Simulation summary

- gas-phase formation of MoH(O)<sub>2</sub>Br and SiHBrCl<sub>2</sub> from MoO<sub>2</sub>Br<sub>2</sub> and SiH<sub>2</sub>Cl<sub>2</sub> via ligand exchange: PBE0-D3(BJ)//ωB97X-D3(BJ) (remark: not checked against measurements) Δ‡H at 298 K (singlet PES, referenced to separated reactants) 93.1 kJ mol⁻¹
- free-standing (101) slab of tetragonal (P42/nmc) ZrO<sub>2</sub> with 5 cation layers, Miller indices referred to a 3.6 × 3.6 × 5.2 Å cell, 1 HCl adsorbed per 45 Å² surface cell on each side: r²SCAN+rVV10 (remark: not checked against measurements) percent change in the distance between cation planes 1 and 2 with respect to the bulk (counting inward from each surface and averaging the two) -0.1 %, percent change in the distance between cation planes 2 and 3 with respect to the bulk (counting inward from each surface and averaging the two) 0.1 %